formula & case & functional & remark & core-level O 1s binding-energy shift (relative to its element's mean in the defect-free film) [eV] \\
\hline
amorphous In-Zn oxide (In:Zn = 1:5) & O atom (neighbours Zn at 1.94 Å (which has 3 O), Zn at 2.01 Å (4 O), Zn at 2.01 Å (5 O), Zn at 2.04 Å (4 O); 3.33 Å from the defect) at interstitial H (charge -1; as H on metal; nearest metals Zn at 1.7 Å, Zn at 1.7 Å, Zn at 2.6 Å, In at 2.6 Å and In at 3.3 Å) & HSE06 ΔSCF on r2SCAN geometries & not checked against measurements; a learned potential made the glass; usually not the lowest form at this charge; without the cell's charged background, about 0.2 eV higher per unit of positive charge & 0.29 \\